Simulation summary

| crystal | symmetry | system | functional | remark | result |
|---|---|---|---|---|---|
| rhombohedral Ag3CuCl2Br2 | R-3m, No. 166 | at 4 GPa | PBE | - | lattice constant a 3.819 Å; lattice constant c 38.76 Å; density 6.286 g/cm³; mean distance to the nearest neighbour 2.704 Å; shortest distance from Ag to its first shell of neighbours 2.754 Å; longest distance from Ag to its first shell of neighbours 2.827 Å |
| trigonal In3Al3N4As2 | P3m1, No. 156 | +1.5% biaxial strain in the (0001) plane | PBEsol | - | volume 17 Å³/atom |
| tetragonal LaRhSi3 (lanthanum rhodium silicide) | I4mm, No. 107 | - | PBEsol | - | volume 18 Å³/atom |
| monoclinic In3Al2GaP3As3 | Cm, No. 8 | - | PBEsol | - | formation energy -0.3 eV/atom |
| trigonal In3NPAs | P3m1, No. 156 | - | PBE | - | volume 24 Å³/atom |
| MgCd3Zn4O8 | P3m1 | - | MACE-MPA-0 (machine-learned potential) | without LO-TO splitting | highest zone-center phonon frequency 528 cm-1 |
| La3Sc3Hg2C2 | P-4m2 | - | PET-MAD-S 1.6 (machine-learned potential) | without LO-TO splitting | highest zone-center phonon frequency 482 cm-1 |
| orthorhombic Ba3HfTi2O9 (barium hafnium titanium oxide) | Cmmm, No. 65 | -1% uniaxial strain along [100] | PBE | - | volume 14 Å³/atom |